Calculations on a single additional Os atom in rhodium silicide (Pnma, no. 62) (kick-out configuration on an Rh site) with r²SCAN yield a Bader charge of Os of -1.09 e, a magnetic moment of Os of 0 μB, a relaxation volume of 20.5 Å³, a shortest Os-Si distance of 2.40 Å and a shortest Os-Rh distance of 2.62 Å. Calculations on interstitial Os in MoP (P-6m2) with r²SCAN yield a Bader charge of Os of -0.85 e, a magnetic moment of Os of 0 μB, a relaxation volume of 23.5 Å³, a shortest Os-P distance of 2.15 Å and a shortest Os-Mo distance of 2.62 Å.